{"compound": "CaMo2O4", "space_group": "Cmcm, #63", "system": "neutral O self-interstitial (O_i), 42-atom cell, chemical potentials of the pure elements", "method": "HSE06 hybrid DFT", "remark": "doubtful: it includes the strain energy of another functional's geometry", "formation energy [eV]": -0.75}